DFT results

crystal; case; theory; remark; result
CF3C(O)O* → CF3CO* + O* on Ir(211); -; r2SCAN+rVV10//rev-vdW-DF2; the same calculation in rev-vdW-DF2 missed its lab check; activation barrier from the adsorbed reactant 1.21 eV
SiH2N(C(CH3)(NCH3))(CH3)* → Me-amd* + SiH2* on the Ru(0001) surface; Me-amd: N,N'-dimethylacetamidinate; RPBE//rev-vdW-DF2; -; activation barrier from the adsorbed reactant 0.12 eV
Si(CH3)3* → Si(CH3)2* + CH3* on Ni(111); -; r2SCAN+rVV10//rev-vdW-DF2; the same calculation in rev-vdW-DF2 missed its lab check; activation barrier from the adsorbed reactant 0.30 eV
reaction AlH2(acac)* → AlH(acac)* + H* on Al/Sc-terminated Al3Sc(111); acac: acetylacetonate; r2SCAN+rVV10//rev-vdW-DF2; the same calculation in rev-vdW-DF2 missed its lab check; "activation barrier from the adsorbed reactant 0.21 eV; energy of the transition state relative to the gas-phase reactant -1.67 eV"
bond cleavage in adsorbed SiHOH yielding SiOH* + H* on the Mo/Si termination of tetragonal MoSi2(110); -; r2SCAN+rVV10//rev-vdW-DF2; the same calculation in rev-vdW-DF2 missed its lab check; activation barrier from the adsorbed reactant 0.75 eV
decomposition of the RuCl adsorbate to Ru and Cl adatoms on aluminum-terminated RuAl(100); -; r2SCAN+rVV10//rev-vdW-DF2; the same calculation in rev-vdW-DF2 missed its lab check; activation barrier from the adsorbed reactant 0.62 eV
COOH* → CO* + OH* on the Sc/Si-terminated ScSi(010) surface (lattice parameters c < a < b); -; r2SCAN+rVV10//rev-vdW-DF2; "the same calculation in rev-vdW-DF2 missed its lab check; the program warned about an electronic state; the saddle is mainly another motion than the bond's breaking"; activation barrier from the adsorbed reactant 0.35 eV
dissociation of adsorbed CH3CH2CH2CH into adsorbed CH3CH2CH2C and adsorbed H on the Si-terminated (021) surface of C49-TiSi2 (indexed with a < c < b); -; rev-vdW-DF2; this method missed its lab check; activation barrier from the adsorbed reactant 0.65 eV
CO(ads) → C(ads) + O(ads) on CoSi2(110) with Co/Si termination; -; optB88-vdW//rev-vdW-DF2; "the same calculation in rev-vdW-DF2 missed its lab check; a much lower path may exist"; "activation barrier from the adsorbed reactant 2.07 eV; energy of the transition state relative to the gas-phase reactant 0.36 eV"
reaction Ru(chd)* → Ru* + chd* on Ru/Si-terminated CsCl-type RuSi(110); chd: 1,3-cyclohexadiene; optB88-vdW//rev-vdW-DF2; "the same calculation in rev-vdW-DF2 missed its lab check; only an estimate, as no saddle converged"; activation barrier from the adsorbed reactant 1.96 eV
elementary step AlClF* → AlCl* + F* on the Al-terminated (110) surface of γ-TiAl; -; rev-vdW-DF2; this method missed its lab check; activation barrier from the adsorbed reactant 0.56 eV
reaction Hf(N(CH3)2)3(NH2)* → Hf(N(CH3)2)2(NH2)* + N(CH3)2* on Hf/N-terminated HfN(100); -; optB88-vdW//rev-vdW-DF2; the same calculation in rev-vdW-DF2 missed its lab check; activation barrier from the adsorbed reactant 1.22 eV
the reaction CuO(acac)* → CuO* + acac* on Cu(111); acac: acetylacetonate; RPBE//rev-vdW-DF2; an earlier saddle may be higher; activation barrier from the adsorbed reactant 0.90 eV
CNH* → CN* + H* on Ni/Si-terminated NiSi(111); -; RPBE//rev-vdW-DF2; -; activation barrier from the adsorbed reactant 1.20 eV
the reaction MoH2Cp2* → MoHCp2* + H* on Mo(110) precovered with 11.4 H per nm²; 1.75 nm² cell; optB88-vdW//rev-vdW-DF2; "the same calculation in rev-vdW-DF2 missed its lab check on clean surfaces' barriers; an adsorbed state may be short-lived"; activation barrier from the adsorbed reactant 0.41 eV
the reaction AlFI* → AlI* + F* on Al/Ni-terminated NiAl(110); -; r2SCAN+rVV10//rev-vdW-DF2; the same calculation in rev-vdW-DF2 missed its lab check; activation barrier from the adsorbed reactant 0.89 eV
the reaction SiHCl* → SiH* + Cl* on Si-terminated NbSi2(10-12); -; rev-vdW-DF2; "this method missed its lab check; the saddle is mainly another motion than the bond's breaking"; activation barrier from the adsorbed reactant 0.37 eV
the reaction Mo(N(CH3)2)2(NH3)* → Mo(HN(CH3)2)(N(CH3)2)(NH2)* on Mo/N-terminated β-Mo2N(001); -; r2SCAN+rVV10//rev-vdW-DF2; "the same calculation in rev-vdW-DF2 missed its lab check; close to its periodic image, so may depend on the cell's size; further bonds break past the saddle"; activation barrier from the adsorbed reactant 1.26 eV
Al(Me-amd)I* → AlI* + Me-amd* on the Al/Rh-terminated RhAl(110) surface; Me-amd: N,N'-dimethylacetamidinate; RPBE//rev-vdW-DF2; "a pose with a barely broken bond is lower; DFT didn't follow the whole path"; activation barrier from the adsorbed reactant 1.09 eV
CH2CHC(O)CHCHCHC* → CH2CHC(O)CHCCHC* + H* on Rh(111); -; r2SCAN+rVV10//rev-vdW-DF2; "the same calculation in rev-vdW-DF2 missed its lab check; the slab's lower magnetic state isn't used"; activation barrier from the adsorbed reactant 0.58 eV
splitting of CH2CHCHN(CH2)CH2* into CH2NCH2* and CH2CHCH* on the NiSi2(111) surface with silicon as the outermost layer; -; optB88-vdW//rev-vdW-DF2; the same calculation in rev-vdW-DF2 missed its lab check; activation barrier from the adsorbed reactant 1.39 eV
AlI2* → AlI* + I* on Al/Co-terminated CoAl(110); -; rev-vdW-DF2; "this method missed its lab check; a bond is so stretched that an adsorbate may be little more than its pieces"; activation barrier from the adsorbed reactant 0.19 eV
CH3CCH* → CH2CCH* + H* on W(110); -; r2SCAN+rVV10//rev-vdW-DF2; the same calculation in rev-vdW-DF2 missed its lab check; "activation barrier from the adsorbed reactant 0.70 eV; energy of the transition state relative to the gas-phase reactant -4.21 eV"
reaction CO* → C* + O* on Si-terminated tetragonal WSi2(112); -; RPBE//rev-vdW-DF2; the surface itself rearranges; "activation barrier from the adsorbed reactant 1.13 eV; energy of the transition state relative to the gas-phase reactant 0.73 eV"